DFT results

hexagonal BiCu3InPd (space group #187), at 2 GPa by DFT-PBE (remark: doubtful) -> N(E) within ~0.2 eV of E_F 0.318 states/eV per atom
trigonal Al2Si2Sr (space group #164), at 1 GPa by PW91 -> N(E) within ~0.2 eV of E_F 0.129 states/eV per atom